At the DFT (LDA) level, P$_{\mathrm{S}}$ in NaCl-type PuS (1-in-16 replacement) (remark: doubtful: it includes the strain energy of another functional's geometry) shows an energy of substitution of 1.4 eV.
At the r²SCAN+D3(BJ) level, Sb$_{\mathrm{Te}}$ (site 3 of 3) in monoclinic Hf$_{4}$S$_{5}$Te$_{3}$ (Pm, no. 6) (1-in-6 replacement) (remark: doubtful: it includes the strain energy of another functional's geometry) shows an energy of substitution of 1.7 eV.